Calculations on a C atom (bonded to 2 H, O and C; one of 2 alike) of gaseous diethoxy(methyl)silane (SiHMe(OEt)2) (one molecule in free space) with r2SCAN+rVV10 yield a bond length C-H of 1.10 Å, a bond length C-O of 1.43 Å and a bond length C-C of 1.51 Å.
With r2SCAN+rVV10//rev-vdW-DF2, we obtain for Rh(C2H5)Cl2* → RhCl2* + C2H5* on Al/Rh-terminated RhAl(110) (remark: this method puts whole depositions too far uphill) a reaction energy (each species adsorbed separately) of -0.05 eV.
Calculations on one Re atom on substrate-free monolayer 1H-MoS2 with an isolated O_S point defect in the top S sublayer (at the highest point of the minimum-energy path through the sheet) with r2SCAN+rVV10 yield a height above the sheet's mid-plane of -0.29 Å, a Bader charge of Re of 0.79 e, a Hirshfeld moment of Re of 0.46 μB, a net spin moment of 1 μB, a shortest Re-O distance of 1.97 Å and a shortest Re-S distance of 2.28 Å.
Calculations on the Rb–In pair (neutral atoms, isolated) (lowest-energy state found, zero impact parameter, as a function of c.m. collision energy) with scalar-relativistic MP2 (remark: not checked against measurements) yield a distance of closest approach (at 1000 eV) of 0.683 Å and a distance of closest approach (at 3000 eV) of 0.4799 Å.
With PBEsol, we obtain for the band of the rock of SiH2 bonded to two Ge (2 modes per cell) at the reacting site before the step H* + H* → H2(g) (with both atoms from the first of two neighbouring top atoms that aren't dimerised (SiH-H and SiH-H); each site atom also has an outer H) on H-covered Ge(001)-2×1, with its top layer of Si (2.6 nm² surface cell) (remark: not checked against measurements) an infrared intensity (per cell, field normal to the surface) of 0.1 km/mol.
Calculations on interstitial H in wurtzite AlN [P63mc] (charge +1, no free-carrier scattering, 1e20 defects/cm³) with PBEsol (partly with r2SCAN force constants) + T-matrix and Boltzmann transport (remark: the same calculation in r2SCAN missed its lab check on dopants that give free carriers; the defect's scattering is probably a little low; rough, as an atom is too loosely held to be harmonic) yield a lattice thermal conductivity at 300 K (perpendicular to c) of 118 W/(m K) and a lattice thermal conductivity at 300 K (along c) of 102 W/(m K).
With PBE0-D3(BJ)//ωB97X-D3(BJ), we obtain for the gas-phase reaction MoO2Br2 + Si(NH2)(OSiH3)3 → MoO2(NHSi(OSiH3)3)Br + HBr (second reactant: a molecular model of an amino group on oxide; surface modeled: silicon oxynitride) (remark: not checked against measurements) a reaction enthalpy at 298 K of 28.3 kJ/mol.
With transition-state theory on r2SCAN+rVV10, we obtain for the reaction O-H* + HfCp(NMe2)3 → O-Hf(C5H5)(NMe2)2* + HNMe2 (HfCp(NMe2)3 = (cyclopentadienyl)tris(dimethylamido)hafnium) at a full inhibitor layer of butylphosphonic acid (bound by BuPO3H2 + OH* → PC4H10O3* + H2O; 3.3 per nm²), less one molecule per cell, on OH-terminated amorphous HfO2 (6.7 OH nm⁻²) (1.19 nm² periodic slab, gas held at 10 Pa) (remark: not checked against measurements; from a constrained structure, not a true saddle; one patch of a glass that a learned potential made; with estimated vibrations) a Arrhenius activation energy of the reaction from the adsorbed state (250 °C) of 0.07 eV, a log10 of the prefactor of the reaction from the adsorbed state in s⁻¹ (250 °C) of 8.1, a log10 of the rate constant of the reaction from the adsorbed state in s⁻¹ (250 °C) of 7.5 and a log10 of the reaction probability per collision (250 °C) of -1.5.
With transition-state theory on rev-vdW-DF2//r2SCAN+rVV10, we obtain for the reaction [C6H13S]* + Mo(CO)6 → [C6H13S]Mo(CO)5* + CO at a full inhibitor layer of hexanethiol (bound by HexSH → C6H13S* + ½ H2; 6.1 per nm²), less one molecule per cell, on clean tungsten (110) surface (1.48 nm² periodic slab, gas held at 10 Pa) (remark: not checked against measurements; a lower path may exist; from a constrained structure, not a true saddle; other bonds change too; the reference layer relaxed to a lower form; the top may be a constrained point on the way into the layer; with estimated vibrations) a log10 of the net rate per site in s⁻¹, ignoring competing reactions (150 °C) of -38.9, a log10 of the net rate per site in s⁻¹, ignoring competing reactions (250 °C) of -31.6 and a log10 of the net rate per site in s⁻¹, ignoring competing reactions (350 °C) of -26.6.
With r2SCAN+rVV10, we obtain for Hf(NMe2)4 adsorbed on bare rutile TiO2(110) (coverage 0.87 per nm², reacted: split into HfC6H18N3 (on O and Ti) and C2H6N (on Ti), 1 Hf-N bond opened) (remark: not checked against measurements; depends on the slab's thickness; other products may be lower) a reactive adsorption energy from the gas (negative if exothermic) of -4.21 eV.
With r2SCAN-D4//ωB97X-D3(BJ), we obtain for e + AlH(NH2) → NH2 + AlH+ + 2e (dissociative ionization, gas phase) (remark: not checked against measurements) a thermochemical threshold energy at 0 K of 11.27 eV.
With scalar-relativistic CCSD(T), we obtain for the C–P pair (neutral atoms, isolated) (lowest electronic state found, relative to the separated-atom limit) (remark: not checked against measurements) an interaction energy (0.7 Å apart) of 96.68 eV, an interaction energy (0.8 Å apart) of 61.97 eV, an interaction energy (0.9 Å apart) of 36.55 eV, an interaction energy (1 Å apart) of 19.24 eV, an interaction energy (1.1 Å apart) of 8.165 eV and an interaction energy (1.2 Å apart) of 1.467 eV.